Q: What does rev-vdW-DF2 give for the reaction Ru(CO)* → Ru* + CO* on Ru(0001)?
A: The r(Ru···C) of the scissile bond in the transition structure is 2.84 angstrom, the imaginary frequency of the transition state (magnitude, rigid slab) is 74 cm⁻¹, the Bader charge on the adsorbate in the transition state (net) is -0.32 e and the ZPVE correction to the forward barrier height is -0.01 eV.